Crystal; System; Method; Remark; Result
W(CO)6 adsorbed on dried amorphous SiO2, with strained, exposed Si and 1.4 free OH per nm²; coverage 0.69 per nm², intact; r²SCAN+rVV10; "this method missed its lab check; one small patch, and a learned potential made the glass; the surface is metastable, as it has a lower form"; adsorption energy (negative if bound) -0.68 eV
Si(100)-(2×1), with one F on each dimer atom; "Cl atom (in Cl2HSi; bonded to Si; one of 2 alike) of reacted SiHCl3 (split into Cl2FHSi (with F from the slab, with no bond to the surface) and Cl (on Si)), coverage 0.85 per nm²"; PBEsol ΔSCF on r²SCAN+rVV10 geometries; "its lab check passed, but had no case like this; other products may be lower"; Cl 2p3/2 XPS binding energy referred to the vacuum level of the surface before adsorption and calibrated to a single measured peak 205.84 eV